DFT results

We ran AFQMC on Sr2BiI (R-3m) and found that its cohesive energy is 3.278 eV/atom.
We ran AFQMC on Se₂Br (C2/m) and found that its cohesive energy is 2.212 eV/atom.
Experiment gives Mg3N2 (Ia-3) a cohesive energy of 442.96 kcal/mol (enthalpy of atomisation at 298.15 K). When anti-La2O3-type Mg₃N₂ is calculated with AFQMC, the cohesive energy is 3.679 eV/atom.
We ran AFQMC on BSiPN4 (R3) and found that its cohesive energy is 5.717 eV/atom.
We ran AFQMC on TlLiMg3O4 (Cm) and found that its cohesive energy is 4.471 eV/atom.
When KRbH2F4 (I422) is calculated with AFQMC, the cohesive energy is 3.645 eV/atom.
When cubic perovskite RbZnF3 (Pm-3m) is calculated with AFQMC, the cohesive energy is 3.783 eV/atom.
When CsBr₂ (C2/m) is calculated with AFQMC, the cohesive energy is 2.548 eV/atom.
We ran AFQMC on SrCaO4 (P2/c) and found that its cohesive energy is 4.521 eV/atom.
We ran AFQMC on SrO₂ (I4/mmm) and found that its cohesive energy is 4.498 eV/atom.
We ran AFQMC on LiInTe₂ (P3m1) and found that its cohesive energy is 2.884 eV/atom.
When SrMg₃O₄ (Pm-3m) is calculated with AFQMC, the cohesive energy is 4.829 eV/atom.
In the lab, AlAs (F-43m) shows a cohesive energy of 178 kcal/mol. We ran AFQMC on zinc-blende AlAs (F-43m) and found that its cohesive energy is 3.885 eV/atom.
When SnSe2 (P-3m1) is measured, the cohesive energy is 3.03 eV per atom (heats of formation). When SnSe₂ (I-42d) is calculated with AFQMC, the cohesive energy is 3.256 eV/atom.
In experiments on AlN (P63mc), the cohesive energy is 5.76 eV per atom (heats of formation). When AlN (F-43m) is calculated with AFQMC, the cohesive energy is 5.801 eV/atom.
Experimentally, ZnSe (F-43m) has a cohesive energy of 124.5 kcal/mol. We ran AFQMC on cubic ZnSe and found that its cohesive energy is 2.866 eV/atom.
We ran AFQMC on SnSeS (P2/m) and found that its cohesive energy is 3.471 eV/atom.
We ran AFQMC on Li₆PO₅I (F-43m) and found that its cohesive energy is 4.494 eV/atom.
We ran AFQMC on AgKH₂ (R3m) and found that its cohesive energy is 1.829 eV/atom.
In the lab, BN (P63/mmc) shows a cohesive energy of 6.6 eV per atom (hexagonal). When h-BN is calculated with AFQMC, the cohesive energy is 6.768 eV/atom.
We ran AFQMC on CaInSCl (R3m) and found that its cohesive energy is 3.947 eV/atom.
When NaBeP (P4/nmm) is calculated with AFQMC, the cohesive energy is 3.268 eV/atom.
When SnGe₃C₄ (Amm2) is calculated with AFQMC, the cohesive energy is 5.156 eV/atom.
When AlAsSiSe (P3m1) is calculated with AFQMC, the cohesive energy is 3.970 eV/atom.
We ran AFQMC on SrCaSe₆ (P-4) and found that its cohesive energy is 3.498 eV/atom.
When Li₂TlSbO₄ (I-42m) is calculated with AFQMC, the cohesive energy is 3.990 eV/atom.
When GePbN₂O (Cm) is calculated with AFQMC, the cohesive energy is 3.954 eV/atom.
When AuCN (P6mm) is calculated with AFQMC, the cohesive energy is 4.921 eV/atom.
We ran AFQMC on Li₃H₃As₂ (Pm) and found that its cohesive energy is 2.576 eV/atom.
We ran AFQMC on CsLiMgS2 (I-4m2) and found that its cohesive energy is 3.637 eV/atom.
When PbB₂O₃F₂ (P31m) is calculated with AFQMC, the cohesive energy is 5.778 eV/atom.
When MgZnO2 (R-3m) is calculated with AFQMC, the cohesive energy is 4.454 eV/atom.